First-principles data

one-shot HSE06 on r2SCAN+rVV10 orbitals and geometries predicts that a vacuum-separated HfO2 (011) slab containing 8 cation layers and constructed from the monoclinic structure (space group P21/c) (1 O_ads (peroxide)/37 Å² on each face) (remark: not checked against measurements; the k-mesh can miss a band edge) has an ionisation potential averaged over the two faces of 8.02 eV, a χ (mean of both faces) of 2.53 eV and a theoretical energy band gap (counting any surface states) of 5.49 eV.